Calculations on Cu3Mg2S4Te (R3m) with r²SCAN+SOC yield a DOS within ~0.2 eV of EF of 0.641 states/eV per atom. Calculations on PtTi2N (R-3m) with r2SCAN meta-GGA yield a DOS within ~0.2 eV of EF of 0.536 states/eV per atom, an average electron speed at the Fermi level of 3.728 10⁵ m/s, a direction-averaged ωp of 4.396 eV, an ab-plane unscreened plasma frequency of 5.136 eV, a (ρλ)_avg over directions of 11.70 10⁻¹⁶ Ω m² and a basal-plane resistivity scaling figure of merit (ρ0λ) of 8.676 10⁻¹⁶ Ω m². With HSE06 hybrid DFT, we obtain for SiSn (P3m1) (+2.4% biaxial strain in the (10-10) plane) a DOS within ~0.2 eV of EF of 0.105 states/eV per atom. Calculations on AgV (P4/nmm) with revTPSS yield a DOS within ~0.2 eV of EF of 0.935 states/eV per atom.